Computed values

5-layer stack of WS2 in AbA BcB CaC AcA CaC stacking, stacking listed bottom to top, anions in uppercase by r2SCAN+rVV10 => lattice constant (fixed at the lone layer's) 3.173 Å